r2SCAN predicts that As1 Pd3 Sr1 (P4/nmm, #129) has a unscreened plasma energy of free electrons of 3.22 eV, a lowest plasmon of 12.54 eV, a sunlight absorbed by an opaque piece of 49 %, a daylight through a 10 nm film of 30 %, a width of hyperbolic range of 0.00 eV and a mean interband ε2 from 800 to 2500 nm of 24.
r2SCAN+U predicts that Cu3MgCo4O12 (Im-3) has a unscreened plasma energy of free electrons of 1.49 eV, a least unscreened plasma energy over polarisations of 1.43 eV, a sunlight absorbed by an opaque piece of 69 %, a daylight through a 10 nm film of 42 % and a mean interband ε2 from 800 to 2500 nm of 2.0.
r2SCAN predicts that Ca2 Pd3 Pt6 Sr1 (R-3m, #166) has a unscreened plasma energy of free electrons of 3.58 eV, a least unscreened plasma energy over polarisations of 1.86 eV, a plasmonic quality −ε1/ε2 at 633 nm of 0.38, a sunlight absorbed by an opaque piece of 36 %, a daylight through a 10 nm film of 22 % and a width of hyperbolic range of 0.00 eV.
r2SCAN predicts that SrCaPd (P21/c) has a unscreened plasma energy of free electrons of 2.59 eV, a least unscreened plasma energy over polarisations of 2.45 eV, a plasmonic quality −ε1/ε2 at 633 nm of 0.89, a sunlight absorbed by an opaque piece of 40 %, a daylight through a 10 nm film of 53 % and a mean interband ε2 from 800 to 2500 nm of 32.
r2SCAN predicts that TcRu (P-6m2) has a unscreened plasma energy of free electrons of 8.10 eV, a least unscreened plasma energy over polarisations of 7.89 eV, a lowest plasmon of 11.07 eV, a sunlight absorbed by an opaque piece of 30 %, a daylight through a 10 nm film of 7 % and a width of hyperbolic range of 0.00 eV.
r2SCAN gives Ag1 Mn1 P1 Sr1 (P4/nmm, #129) a unscreened plasma energy of free electrons of 1.90 eV, a least unscreened plasma energy over polarisations of 1.32 eV, a lowest plasmon of 12.15 eV, a sunlight absorbed by an opaque piece of 55 %, a daylight through a 10 nm film of 49 % and a width of hyperbolic range of 0.00 eV.
r2SCAN gives Ca1 Pt2 Y1 (Amm2, #38) a unscreened plasma energy of free electrons of 4.25 eV, a least unscreened plasma energy over polarisations of 3.37 eV, a lowest plasmon of 10.35 eV, a sunlight absorbed by an opaque piece of 49 %, a daylight through a 10 nm film of 24 % and a width of hyperbolic range of 0.00 eV.
r2SCAN gives Ga4 La3 Zn7 (C2/m, #12) a unscreened plasma energy of free electrons of 3.15 eV, a least unscreened plasma energy over polarisations of 2.47 eV, a lowest plasmon of 13.10 eV, a plasmonic quality −ε1/ε2 at 633 nm of 0.17, a sunlight absorbed by an opaque piece of 37 % and a daylight through a 10 nm film of 17 %.
r2SCAN predicts that As1 S2 Sc4 Se1 (P2/m, #10) has a unscreened plasma energy of free electrons of 4.18 eV, a least unscreened plasma energy over polarisations of 3.78 eV, a lowest plasmon of 18.72 eV, a plasmonic quality −ε1/ε2 at 633 nm of 0.00, a sunlight absorbed by an opaque piece of 49 % and a daylight through a 10 nm film of 66 %.
r2SCAN predicts that N1 Pt1 Sc3 (Pnma, #62) has a unscreened plasma energy of free electrons of 2.13 eV, a least unscreened plasma energy over polarisations of 1.97 eV, a lowest plasmon of 12.13 eV, a sunlight absorbed by an opaque piece of 55 %, a daylight through a 10 nm film of 46 % and a width of hyperbolic range of 0.00 eV.
r2SCAN predicts that Ga3 Pd4 Y2 (Cmce, #64) has a unscreened plasma energy of free electrons of 3.55 eV, a lowest plasmon of 13.16 eV, a plasmonic quality −ε1/ε2 at 633 nm of 0.35, a sunlight absorbed by an opaque piece of 40 %, a daylight through a 10 nm film of 32 % and a width of hyperbolic range of 0.00 eV.
r2SCAN gives Ti2TaPtN (P4/mmm) a unscreened plasma energy of free electrons of 3.67 eV, a least unscreened plasma energy over polarisations of 3.57 eV, a lowest plasmon of 11.07 eV, a sunlight absorbed by an opaque piece of 44 %, a daylight through a 10 nm film of 22 % and a width of hyperbolic range of 0.00 eV.